Formula, Symmetry, Case, Method, Remark, Result
CuGa2PS2, I-4m2, +3% uniaxial strain along [001], sX-LDA, -, theoretical minimum direct band gap 1.553 eV
SnZrSSe3, No. 11, -, DFT (LDA), -, theoretical minimum direct band gap 0.786 eV
Cu2SiS2Te, No. 44, -, DFT-HSE06, -, theoretical minimum direct band gap 1.915 eV
mercury tungsten oxide HgWO4, No. 63, -, DFT-HSE06, -, theoretical minimum direct band gap 2.572 eV
C6H6IP, No. 11, "uniaxial ε_[010] = -2.4%, ε_⊥ = 0", HSE03, -, theoretical minimum direct band gap 3.634 eV
Cu2HgSiS2TeSe, P1, -, r2SCANh, -, theoretical minimum direct band gap 1.054 eV
C4H5N3O5, No. 2, -, GW (G0W0@PBE), -, theoretical minimum direct band gap 5.031 eV
Li4SnSiS6, P1, +1.5% uniaxial strain along [100], r2SCANh, -, theoretical minimum direct band gap 3.591 eV; median optical excitation energy 7.848 eV
AuS, C2/m, -, HSE06+D3(BJ), -, theoretical minimum direct band gap 1.968 eV
indium gallium tungsten oxide InGaWO6, No. 163, "uniaxial ε_[0001] = -1.5%, ε_⊥ = 0", B3PW91, -, theoretical minimum direct band gap 4.615 eV
ordered PbGe0.5Si0.5P2, No. 82, -, SCAN+rVV10, doubtful: the gap is so narrow that the bands may be crossed or inverted, theoretical minimum direct band gap 0.460 eV
C6H8P2, No. 14, -, DD-r2SCANH, -, theoretical minimum direct band gap 2.849 eV
Au2HgSiS3Se, Cm, -, MVS, -, theoretical minimum direct band gap 1.153 eV
SnTeS4, No. 2, -, HSE06+D3(BJ), -, theoretical minimum direct band gap 1.513 eV
C28H24N2O4S4, No. 2, under 0.5 GPa pressure, HSEsol, -, theoretical minimum direct band gap 1.864 eV
Hg2Mg3S4Se, I-4m2, -, DFT-HSE06, -, theoretical minimum direct band gap 2.340 eV